We ran HISS on an O vacancy beside 2 Al dopants that replace 2 Hf near the m-HfO₂(001)/amorphous SiO₂ interface (z = 0.7 Å into m-HfO₂, with z = 0 at interface 1) (remark: one site in one model; a metastable level in HSE06; involves a charge at which the stack's own anions bond to each other; the same calculation in HSE06 missed its lab check) and found that its Et − EV (+2/+1, m-HfO₂) is 1.93 eV.